O vacancy in the interfacial region between HfO₂ and the In-terminated InP(001) substrate, 2.1 Å into the amorphous HfO2 from interface 1, the upper cation-terminated (001) face of InP against HfO2, at a site bonded to 3 Hf | HISS (remark: one site in one model; shallow levels aren't counted; includes a wider rearrangement of the stack; a lower structure may be missing) | stable charge state across the InP band gap 2 e